First-principles data

formula; case; method; remark; result
I-42d CuBS2(101) on Pnma GdGaO3(100); -; r²SCAN+rVV10; -; "work per unit area to separate the interface into two free surfaces 1.11 J m-2; shortest nearest-neighbour distance across the interface 1.95 Å; interfacial dipole shift 0.61 eV"
P63/mmc Tc(0001) on P-3m1 La2O2S(0001); -; r²SCAN+rVV10; -; "shortest nearest-neighbour distance across the interface 2.19 Å; interfacial dipole shift 2.22 eV"
film of TiIr3 (111) on HfB2 (0001); -; r²SCAN+rVV10; -; "work per unit area to separate the interface into two free surfaces 5.92 J m-2; shortest nearest-neighbour distance across the interface 2.72 Å; Φ(TiIr3) − Φ(HfB2) 0.30 eV"
film of Cu2ZnSiS4 (110) on SiSe2 (100); -; r²SCAN+rVV10; -; "work per unit area to separate the interface into two free surfaces 0.32 J m-2; shortest nearest-neighbour distance across the interface 2.56 Å; interfacial dipole shift 0.34 eV"
ZnTe (110) contacted by Tb; -; r²SCAN with HSE06 band edges; "this method failed a lab check: a barrier's change between two contacts on one III–V crystal; this method failed a lab check: a barrier's change between two nitrides or other such compounds on Si or Ge; 4f levels left out"; "barrier height Φ_Bn 0.75 eV; barrier height Φ_Bp 1.21 eV"
H in an interstitial site at the interface between PtSi(001) and the Si(001) substrate; 0.84×10¹⁴ per cm²; r²SCAN; "another sort of site lies lower; the Fermi level reaches a band edge; an idealized interface; this method failed its lab check"; "electron SBH 0.73 eV; p-type SBH 0.05 eV"
PbO (001) (litharge type)–TiN (001) interface; -; r²SCAN+rVV10; this method failed its lab check; "reversible work per unit area to separate the interface into two free surfaces 0.38 J m-2; effective work of adhesion min(W_sep, 2γ_metal) 0.38 J m-2; equilibrium wetting angle θ_eq 142 °"
HgCdTe2 (001) [zincblende (100)]/Ba2PCl (10-14) heterojunction; -; r²SCAN+rVV10 with HSE06 band edges; -; "VBO (HgCdTe2 relative to Ba2PCl) -0.26 eV; CBO (HgCdTe2 relative to Ba2PCl) -1.64 eV"
film of LaTe (100) on SrAgP (10-12); -; r²SCAN+rVV10; this method failed a lab check: work of separation; work per unit area to separate the interface into two free surfaces 0.97 J m-2
film of Al (111) on trigonal SiO2 (01-11); -; r²SCAN+rVV10; this method failed a lab check: work of separation; work per unit area to separate the interface into two free surfaces 1.04 J m-2
MgCO3 (10−14) (calcite type)–Mo (110) interface; -; r²SCAN+rVV10; this method failed its lab check; "reversible work per unit area to separate the interface into two free surfaces 0.75 J m-2; effective work of adhesion min(W_sep, 2γ_metal) 0.75 J m-2; equilibrium wetting angle θ_eq 141 °"
Si(001)/ZrSi2(010) heterointerface with B atoms occupying Si sites; 1.69×10¹⁴ per cm²; HSE06; "a lone dopant may differ; an idealized interface; the same calculation in r2SCAN failed its lab check"; "electron SBH 0.73 eV; p-type SBH 0.42 eV"